At the r2SCAN+SOC level, conduction electrons in SrAl₂S₄ (strontium thioaluminate) (Fddd) shows a maximum power factor per unit relaxation time (PF/τ) for Seebeck magnitudes ≥ 100 μV/K at 300 K of 6.6 ×10¹⁰ W/(m K² s).
According to r2SCAN+U+rVV10, Fe(H₂PO₄)₂·2H₂O (P2₁/c) has a ΔH_f of -1.62 eV/atom.
According to r2SCAN+U, SrMoSiO₅ (C2/c) has a theoretical minimum direct band gap of 1.07 eV.
According to HSE06, Ag₂MgGeS₄ (I4̄) has an ε_∞ of 5.26, a real part of the refractive index of 2.29, a linear birefringence of 0.050, a sub-bandgap reflectance of 0.154 and a high-frequency polarizability α_∞ of 25.1 Å³ per formula unit.
According to r2SCAN, Sr₃Rh₂O₆ (R3̄c) (at a temperature of 600 K) has a median mean free path of heat carriers of 10 nm, a κ-weighted median phonon speed of 3.0 km/s and a median τ_ph (heat carriers) of 3.1 ps.
At the r2SCAN level, KCu₂H₃Se₂O₁₀ (C2/m) (remark: has imaginary modes) shows a softest phonon mode frequency (negative if unstable) of -814 1/cm, an upper limit of the phonon spectrum of 3578 1/cm and a highest Γ-point LO phonon wavenumber of 3578 1/cm.
At the r2SCAN level, M'-LuTaO4 (P2/c) (at 300 K) shows a median group speed of heat-carrying modes in the direction of poorest heat conduction of 1.5 km/s and a median phonon scattering time for heat-carrying modes in the direction of poorest heat conduction of 4.9 ps.
According to r2SCAN+SOC, conduction electrons in InAl₂P₃ (Cc) has a peak thermoelectric power factor per relaxation time at 300 K of 8.7 ×10¹⁰ W/(m K² s), a peak thermoelectric power factor per relaxation time at 600 K of 26 ×10¹⁰ W/(m K² s) and a peak thermoelectric power factor per relaxation time at 900 K of 47 ×10¹⁰ W/(m K² s).
At the r2SCAN+SOC level, CuScAs₂O₇ (C2) (remark: The undoped crystal's own electrons and holes change the coefficient by 10 μV/K or more up to 10¹⁹ per cm³ at 600 K and up to 10²⁰ at 900 K, and the second set's often at heavier doping and lower temperature too. Those values, of which some even have their sign reversed, hang on the gap, and on giving electrons and holes the same relaxation time. r2SCAN usually makes a gap too narrow. HSE06 gives these bands a gap of 2.11 eV; The holes are so heavy that they may hop rather than move in bands, which the calculation assumes) shows an undoped electrical conductivity over relaxation time at 600 K of 0.061 ×10¹⁸ per Ω m s and an undoped electrical conductivity over relaxation time at 900 K of 0.60 ×10¹⁸ per Ω m s.
According to r2SCAN+rVV10, CuGa₃As₂Te₂ (P4̄m2) (at a temperature of 600 K) has a frequency at 50% cumulative lattice thermal conductivity of 44 1/cm and a frequency at 90% cumulative lattice thermal conductivity of 100 1/cm.
At the HSE06+SOC level, conduction electrons in Ag₂HgGeSe₃S (Cm) shows a maximum power factor per unit relaxation time (PF/τ) for Seebeck magnitudes ≥ 100 μV/K at 900 K of 7.2 ×10¹⁰ W/(m K² s).
At the r2SCAN level, Ag6IrF12 (R-3) shows a total magnetic moment per atom of 0.16 μB/atom.